Computed values

Formula	Space group	Method	Electronic DOS in a window of about ±0.2 eV centered on the Fermi energy [states/eV per atom]	DOS spin polarization near EF [%]	Highest spin magnetic moment among all atomic sites [Bohr magnetons]
MoIn4	Immm	r2SCAN	0.296	-23.25	1.626